Calculated properties

formula; symmetry; functional; volume per atom [Å³/atom]
YCo2GaC; Cmcm; r2SCAN; 13.7
Y2Ta2C3; C2/m; r2SCAN; 15.7
LaSc2Ag; P4/mmm; r2SCAN; 25.3
Rb3Os2Br9; P63/mmc; r2SCAN+rVV10; 29.8
FrNbS3; Pnma; r2SCAN+rVV10; 29.9
NiRhAsO6; P-31c; r2SCAN+U; 10.1
Sr2La2MgMnO8; P4/mmm; r2SCAN+U; 13.1
Y4FeIn; C2/c; r2SCAN; 27.8
C18H14N2O3S; P-1; r2SCAN+rVV10; 9.3
ZrAu2; P6/mmm; r2SCAN; 18.5
RbNpVO6; C2; r2SCAN; 18.8
Ba2CuAu4Ga3; P-4m2; r2SCAN; 22.5
Ca4GeBi; C2/c; r2SCAN; 32.4
Sc2Rh4InAl; P4/mmm; r2SCAN; 15.6
LaAgGa5; P4/mmm; r2SCAN; 20.8
NiCu; Fd-3m; r2SCAN; 11.0
MgTi2Ir3; P4/mmm; r2SCAN; 15.0
C24H22Cl2CoN6O2; P-1; r2SCAN+rVV10; 10.1
K3Ac2PuSe6; C2/m; r2SCAN+rVV10; 32.7
Bi2CdSe4; C2/m; r2SCAN+rVV10; 27.4
WNi5Cu2; I4/mmm; r2SCAN; 11.3
CaLaPd4Ga2; P-6m2; r2SCAN; 20.0
Y4Rh2Zn5; P2/m; r2SCAN; 20.9
NaAc(CO3)2; Pmc21; r2SCAN; 12.8
Ni2Be4Si; P63mc; r2SCAN; 8.8
TiPd4Al3; R-3m; r2SCAN; 14.6
BaMgAgAu; R3m; r2SCAN; 27.7
HfCuZnSn; Pmmm; r2SCAN; 17.2
K5HF4; C2/m; r2SCAN; 19.4
Ca2LaMoO6; P-1; r2SCAN+U; 15.0
CeCm4O10; I4/mmm; r2SCAN; 13.3
Mg2Ag5Zn2; P-6m2; r2SCAN; 16.9